crystal, symmetry, system, theory, result
FePtNi6, No. 25, (001)-plane biaxial strain: +1.5%, GGA-PBEsol, mean atomic volume 11.3 Å^3/atom
BaGeO3, No. 38, -, GGA-PBE, direction-averaged hole mass mh (harmonic mean) 1.732 m_0; Hill shear modulus 29.61 GPa; VRH-averaged elastic modulus E 76.29 GPa; Poisson's ratio from the Hill-averaged bulk and shear moduli 0.288; polycrystalline longitudinal sound velocity 4.191 km/s